formula, symmetry, case, method, result
Na2Hf8(CN2)5N8, R-3m, -, r²SCAN, net magnetic moment μ 0.00 μ_B/atom
C15 Ir₂Sr, -, "neutral Ir vacancy, Ir-rich", r²SCAN, defect formation energy 1.29 eV